Computed values

RbAmO2F2 [R-3m], (11-20) surface, 4.2 Å film by HSE06 -> largest single-site spin moment (m_max) 3.441 μB
orthorhombic Mg2ZnSi [Amm2], (010) slab, slab thickness = 7.8 Å by HSE06 -> calculated bandgap energy 0.00 eV
orthorhombic ordered PbSe0.75Te0.25 [Imm2] by rMS-RPBEl -> calculated bandgap energy 0.17 eV
Sr2Sn2SeS3 [Cm] by HSE06 -> heat of formation -1.35 eV/atom
La3AuZn2, (110)-oriented film, ~8 Å thick, outermost Au replaced by Cu by r²SCAN -> N(E) within ~0.2 eV of EF 0.999 states/eV per atom
orthorhombic AlSi2O6 [C222], Ga_Al center, 1 in every 4 substituted by r²SCAN -> substitutional energy 3.46 eV
trigonal Sr3Cu2Zn2As4 [P-3m1] by r²SCAN -> a-axis lattice constant 4.235 Å, unit-cell parameter c 15.82 Å
Mg8PdAu2 [Immm], (001) surface, 18.7 Å film by GGA-PBEsol -> N(E) within ~0.2 eV of EF 0.396 states/eV per atom
Ti5ReMo2 [Pmm2] by SG4 -> calculated bandgap energy 0.00 eV
monoclinic Y2FeC2 [C2/m], (001) slab, slab thickness = 16.9 Å by GGA-PBEsol -> N(E) within ~0.2 eV of EF 0.670 states/eV per atom, spin polarization P close to the Fermi level 11.37 %, largest single-site spin moment (m_max) 0.618 μB
tetragonal RuRh2Al3 [P4/mmm] by r²SCAN+SOC -> N(E) within ~0.4 eV of EF 0.278 states/eV per atom
AgGaOS [P21/c], (001) surface, 5.8 Å film by LDA -> electron affinity χ 4.46 eV
tetragonal La2Zn7Ga [P-4m2] by LDA -> N(E) within ~0.4 eV of EF 0.553 states/eV per atom
triclinic As14Au2Te19 [P1], distant pair by LDA (remark: doubtful: it includes the strain energy of another functional's geometry) -> E(pair) − E(isolated defects) 0.075 eV
Sc3IrGa2Al3, (10-10)-oriented film, roughly 12 angstroms thick, using the ordered phase's crystallographic axes, outermost gallium atoms replaced by silicon by r²SCAN -> work function Φ 3.31 eV
BeZnS2 [I-42d], B substituting for Zn, 1 in 8 by DD-r²SCANH (remark: doubtful) -> net spin magnetic moment per cell 1 μB
La3Pd2NiSn3 [P-62m], (10-10) surface, 6.6 Å film by HSE12s -> calculated bandgap energy 0.00 eV
rhombohedral Cs2K2CdP2 [R-3m] by HSE06 -> bulk modulus K 15 GPa
monoclinic K2Cd2SSe2 [C2/m] by LDA (remark: doubtful: it includes the strain energy of another functional's geometry) -> heat of formation -0.88 eV/atom
Ir4Zn3Si [I4/mmm], Cu substituting for Zn (14-fold site), 1 in 12 by r²SCAN -> substitutional energy 0.97 eV
rhombohedral AgSCO3F3 [R-3] by HSE06+D3(BJ) (remark: doubtful: it includes the strain energy of another functional's geometry) -> heat of formation -1.32 eV/atom
rhombohedral La6Rh2CoPt [R3], Co_Rh^{×} center (next to 6 La and 1 Pt), calculated in a cell of 30 atoms by r²SCAN -> N(E) within ~0.4 eV of EF 0.726 states/eV per atom
rhombohedral In5NAs3Sb [R3m] by PET-OMAD-S (machine-learned potential) (remark: without LO-TO splitting) -> highest optical phonon frequency at Γ 493 1/cm
tetragonal TiMnO4 [I-4m2], Fe_Mn center, 1 in every 5 substituted by r²SCAN -> net spin magnetic moment per cell 16 μB, largest single-site spin moment (m_max) 3.325 μB
tetragonal Ca2MgNi4Sb3 [P-4m2], In_Mg center, 1 in every 4 substituted by GGA-PBEsol -> a-axis lattice constant 4.281 Å, unit-cell parameter c 10.28 Å, average distance from the dopant site to its 4 nearest neighbors 2.525 Å, volume change per atom 0.472 %
CoAgCu5 [R3m] by r²SCAN -> magnetic moment 0.26 Bohr magnetons per atom
tetragonal Rb2NaMnF6 [I4/mmm], Ni_Mn center, 1 in every 4 substituted by DD-RSH-CAM -> net spin magnetic moment per cell 13 μB, largest single-site spin moment (m_max) 3.562 μB
orthorhombic BaCa2Ti3F18 [Immm] by vdW-DF-cx (remark: doubtful: it includes the strain energy of another functional's geometry) -> alloy formation enthalpy from the Fm-3m parent compounds BaTiF6 and CaTiF6 15.74 meV atom⁻¹
trigonal HfNb3Mo2N6 [P3m1] by r²SCAN -> N(E) within ~0.4 eV of EF 0.378 states/eV per atom
orthorhombic Fr6Rb2Cu5Ag3 [Fmmm] by BEEF-vdW (remark: doubtful: it includes the strain energy of another functional's geometry) -> heat of formation 0.21 eV/atom
monoclinic SnSTe [P2_1/c] by rev-vdW-DF2 (remark: doubtful: two programs disagree under rev-vdW-DF2) -> calculated bandgap energy 0.48 eV
orthorhombic CaV2O5 [Pmmn], Ir_V center, 1 in every 8 substituted by GGA-PBEsol -> a-axis lattice constant 3.629 Å, cell length b 11.42 Å, unit-cell parameter c 4.652 Å, ⟨dNN⟩ at the dopant site 1.943 Å, volume change per atom -1.553 %